Simulation summary

β-Si3N4(10-10) slab terminated by 4.5 NH2 and 4.5 NH per square nanometer of surface, surface Si atom (bonded to 3 N, and to O of the adsorbate; 1.3 Å below the adsorbate-free surface's top heavy atom) beside adsorbed atomic O, areal coverage of 0.76 per square nanometer by PBEsol ΔSCF on r²SCAN+rVV10 geometries (remark: its lab check passed, but had no case like this; at best metastable, as a reacted form is lower; a bond of the surface opens) → core-level Si 2p3/2 binding energy (from the vacuum level of the adsorbate-free surface, calibrated to one measured line) 105.74 eV, core-level Si 2p3/2 binding-energy shift (relative to the substrate's own line) 0.29 eV
clean Si0.5Ge0.5(100)-p(2×2) with buckled dimers, Si atom (bonded to 3 C and Cl) of intact adsorbed SiMe3Cl, areal coverage of 0.82 per square nanometer by PBEsol ΔSCF on r²SCAN+rVV10 geometries (remark: its lab check passed, but had no case like this; one random arrangement of the alloy; at best metastable, as a reacted form is lower) → core-level Si 2p3/2 binding energy (from the vacuum level of the adsorbate-free surface, calibrated to one measured line) 106.63 eV, core-level Si 2p3/2 binding-energy shift (relative to the substrate's own line) 2.34 eV
Si(100)-(2×1):H,NH2 with one of each on every dimer and all NH2 along the same edge of the row, Si atom (in SiH3; bonded to 3 H, and to N of the surface) of reacted Si2H6 (split into H5NSi (with NH2 from the slab, with no bond to the surface) and SiH3 (on Si)), areal coverage of 0.85 per square nanometer by r²SCAN ΔSCF on r²SCAN+rVV10 geometries (remark: its lab check passed, but had no case like this; other products may be lower) → core-level Si 2p3/2 binding energy (from the vacuum level of the adsorbate-free surface, calibrated to one measured line) 105.41 eV, core-level Si 2p3/2 binding-energy shift (relative to the substrate's own line) 2.16 eV, initial-state part of the Si 2p3/2 shift (relative to the substrate's own line) -0.15 eV, final-state (screening) part of the Si 2p3/2 shift (relative to the substrate's own line) 2.31 eV
uncovered (111) face of copper, Si atom (in H3OSi; bonded to 2 H and O, and to 3 Cu of the surface) of reacted SiH3(OH) (split into H3OSi (on Cu) and H (on Cu)), areal coverage of 1.14 per square nanometer by RPBE ΔSCF on r²SCAN+rVV10 geometries (remark: its lab check passed, but had no case like this; other products may be lower) → core-level Si 2p3/2 binding energy (from the Fermi level, calibrated to one measured line) 100.15 eV
bare NiSi (010) substrate (Pnma axes, b < a, c), surface Si atom (bonded to 4 Ni and Si, and to Si of the adsorbate; 0.2 Å above the adsorbate-free surface's top heavy atom; one of 2 alike) beside intact adsorbed SiF2, areal coverage of 0.89 per square nanometer by r²SCAN ΔSCF on r²SCAN+rVV10 geometries (remark: its lab check passed, but had no case like this; the thin slab distorts; the surface is metastable, as it has a lower form; at best metastable, as a reacted form is lower) → core-level Si 2p3/2 binding energy (from the Fermi level, calibrated to one measured line) 99.01 eV, core-level Si 2p3/2 binding-energy shift (relative to the substrate's own line) -0.56 eV, initial-state part of the Si 2p3/2 shift (relative to the substrate's own line) -0.55 eV, final-state (screening) part of the Si 2p3/2 shift (relative to the substrate's own line) -0.01 eV
bare CoSi2(111) slab whose topmost trilayer is Si–Co–Si, surface Si atom (bonded to 3 Co and 2 Si, and to I of the adsorbate; 0.1 Å below the adsorbate-free surface's top heavy atom; one of 2 alike) beside intact adsorbed SiI4, areal coverage of 0.91 per square nanometer by r²SCAN ΔSCF on r²SCAN+rVV10 geometries (remark: its lab check passed, but had no case like this; at best metastable, as a reacted form is lower) → core-level Si 2p3/2 binding energy (from the Fermi level, calibrated to one measured line) 99.05 eV, core-level Si 2p3/2 binding-energy shift (relative to the substrate's own line) -0.34 eV, initial-state part of the Si 2p3/2 shift (relative to the substrate's own line) -0.10 eV, final-state (screening) part of the Si 2p3/2 shift (relative to the substrate's own line) -0.24 eV